Computed values

| Compound | Case | Functional | Remark | Result |
|---|---|---|---|---|
| O-deficient site (V_O) with 2 H added, close to the a-HfO2/a-InGa3Zn2O8 interface | a-HfO2 side of interface 1, d = 2.0 Å | r²SCAN | one site in one model; includes a wider rearrangement of the stack; a lower structure may be missing; the passivant doesn't stay bonded at the defect; not checked against measurements | ΔE_pass relative to H2 molecules, E_F at mid-gap of a-InGa3Zn2O8 (negative = exothermic) -3.10 eV |
| Si dangling bond (backed by three O) with added H near the interface of SiO2 on Si(001) (model 4) | a-SiO2 side of interface 1, d = 3.3 Å | HSE06 | one site in one model; its depth differs with its charge; a lower structure may be missing; this method missed its lab check | passivation energy E_pass vs. molecular H2 (E_F = E_v + E_g/2 of Si, exothermic if negative) -1.70 eV |